{"compound": "Ru(0001), with a quarter layer of O in hcp hollows (2×2)", "system": "reaction [C6H6N]H* + Ru(EtCp)2 → [C6H6N]Ru(EtCp)* + EtCpH (Ru(EtCp)2 = bis(ethylcyclopentadienyl)ruthenium) at a full inhibitor layer of aniline (bound by aniline → C6H6N* + ½ H2; 4.0 per nm²), 1.76 nm² cell, gas at 10 Pa", "method": "transition-state theory on r2SCAN+rVV10", "remark": "not checked against measurements; from a constrained structure, not a true saddle; the final products' energy is unknown; with estimated vibrations", "log10 of the net rate per site in s⁻¹ at 150 °C, ignoring competing reactions": -55.6, "log10 of the net rate per site in s⁻¹ at 250 °C, ignoring competing reactions": -45.1, "log10 of the net rate per site in s⁻¹ at 350 °C, ignoring competing reactions": -37.9}
{"compound": "bare Rh(111)", "system": "reaction [C4H9S]* + HfCl4 → Cl* + [C4H9S]HfCl3 at a full inhibitor layer of butanethiol (bound by BuSH → C4H9S* + ½ H2; 7.0 per nm²), less one molecule per cell,, 0.99 nm² cell, gas at 10 Pa", "method": "transition-state theory on rev-vdW-DF2//r2SCAN+rVV10", "remark": "not checked against measurements; a higher saddle may lie on the way; from a constrained structure, not a true saddle; its electronic state is in doubt; r2SCAN+rVV10's magnetism here may be an artefact; the reference layer relaxed to a lower form; the separated products may be too high; with estimated vibrations", "log10 of the net rate per site in s⁻¹ at 150 °C, ignoring competing reactions": -31.9, "log10 of the net rate per site in s⁻¹ at 250 °C, ignoring competing reactions": -25.9, "log10 of the net rate per site in s⁻¹ at 350 °C, ignoring competing reactions": -21.8}
{"compound": "(101)-oriented α-cristobalite SiO2 with single ≡Si–OH groups at a surface concentration of 4.9 nm⁻²", "system": "reaction O-H* + Ru(PhEt)(Et-chd) → O-Ru(PhEt)(Et-chd·H)* (Ru(PhEt)(Et-chd) = (1-ethyl-1,4-cyclohexadiene)(ethylbenzene)ruthenium), in-plane cell area 1.63 nm², pressure of the gas 10 Pa", "method": "transition-state theory on optB88-vdW//r2SCAN+rVV10", "remark": "r2SCAN+rVV10 missed its lab check on sticking probabilities; a lower path may exist; the product can fall back, so it assumes a further step that takes 1 s", "log10 of the net rate per site in s⁻¹ at 150 °C, ignoring competing reactions": -7.9, "log10 of the net rate per site in s⁻¹ at 250 °C, ignoring competing reactions": -9.4, "log10 of the net rate per site in s⁻¹ at 350 °C, ignoring competing reactions": -10.4, "log10 of the net rate per site in s⁻¹ at 450 °C, ignoring competing reactions": -11.1}
{"compound": "amorphous HfO2 with 6.7 OH per 100 Å² of surface", "system": "reaction O-[C3H9Si]* + HfCp(OMe)3 → O-Hf(C5H5)(OMe)2* + [C3H9Si]OMe (HfCp(OMe)3 = (cyclopentadienyl)trimethoxohafnium) at a full inhibitor layer of (dimethylamino)trimethylsilane (bound by SiMe3(NMe2) + H* → SiC3H9* + C2H7N; 2.5 per nm²), in-plane cell area 1.19 nm², pressure of the gas 10 Pa", "method": "transition-state theory on rev-vdW-DF2//r2SCAN+rVV10", "remark": "not checked against measurements; from a constrained structure, not a true saddle; one patch of a glass that a learned potential made; the separated products may be too high; with estimated vibrations", "log10 of the net rate per site in s⁻¹ at 150 °C, ignoring competing reactions": -15.2, "log10 of the net rate per site in s⁻¹ at 250 °C, ignoring competing reactions": -13.7, "log10 of the net rate per site in s⁻¹ at 350 °C, ignoring competing reactions": -12.7}
{"compound": "bare W(110) surface", "system": "reaction CH3S* + H2 → MeSH + H* at a full inhibitor layer of methanethiol (bound by MeSH → CH3S* + ½ H2; 8.1 per nm²), in-plane cell area 1.48 nm², pressure of the gas 10 Pa", "method": "transition-state theory on r2SCAN+rVV10", "remark": "this method missed its lab check on layers' densities and losses; a higher saddle may lie on the way; the loss may only thin the layer", "log10 of the net rate per site in s⁻¹ at 150 °C, ignoring competing reactions": -12.7, "log10 of the net rate per site in s⁻¹ at 250 °C, ignoring competing reactions": -9.7, "log10 of the net rate per site in s⁻¹ at 350 °C, ignoring competing reactions": -7.6, "log10 of the net rate per site in s⁻¹ at 450 °C, ignoring competing reactions": -6.1}
{"compound": "amorphous Al2O3 with 7.2 OH per 100 Å² of surface", "system": "reaction O-H* + MoO2Cl2 → O-MoO2Cl* + HCl at a full inhibitor layer of butylsilane (bound by SiH3(nBu) + H* → SiC4H11* + H2; 2.7 per nm²), in-plane cell area 1.11 nm², pressure of the gas 10 Pa", "method": "transition-state theory on ωB97M-V//r2SCAN+rVV10", "remark": "not checked against measurements; one patch of a glass that a learned potential made; the slab has a lower form; with estimated vibrations", "log10 of the net rate per site in s⁻¹ at 250 °C, ignoring competing reactions": 2.8, "log10 of the net rate per site in s⁻¹ at 400 °C, ignoring competing reactions": 1.9, "log10 of the net rate per site in s⁻¹ at 550 °C, ignoring competing reactions": 1.4}
{"compound": "Co native oxide surface model: wurtzite CoO(0001), 5.7 OH/nm², all bridging", "system": "reaction Mo(cht)(CO)3 → Mo(cht)(CO)2* + CO (Mo(cht)(CO)3 = tricarbonyl(cycloheptatriene)molybdenum), in-plane cell area 1.40 nm², pressure of the gas 10 Pa", "method": "transition-state theory on optB88-vdW//r2SCAN+rVV10", "remark": "r2SCAN+rVV10 missed its lab check on sticking probabilities; an approximate top, which may be no true saddle; includes a rearrangement of the surface; the adsorbed molecule has a nearly broken bond; the saddle may be that of another motion; this method nearly closes the oxide's gap", "log10 of the net rate per site in s⁻¹ at 150 °C, ignoring competing reactions": -5.2, "log10 of the net rate per site in s⁻¹ at 250 °C, ignoring competing reactions": -2.0, "log10 of the net rate per site in s⁻¹ at 350 °C, ignoring competing reactions": -1.5, "log10 of the net rate per site in s⁻¹ at 450 °C, ignoring competing reactions": -1.2}
{"compound": "bare (100) face of TiN", "system": "reaction GaMe3 → C3H8Ga* + H* (by C-H scission, on the surface's metal atoms; GaMe3 = trimethylgallium) at a full inhibitor layer of aniline (bound by aniline → C6H6N* + ½ H2; 4.5 per nm²), in-plane cell area 1.78 nm², pressure of the gas 10 Pa", "method": "transition-state theory on r2SCAN+rVV10", "remark": "not checked against measurements; assumes that the H is carried off; from a constrained structure, not a true saddle; other bonds change too; with estimated vibrations", "log10 of the net rate per site in s⁻¹ at 150 °C, ignoring competing reactions": -18.3, "log10 of the net rate per site in s⁻¹ at 250 °C, ignoring competing reactions": -15.2, "log10 of the net rate per site in s⁻¹ at 350 °C, ignoring competing reactions": -13.1}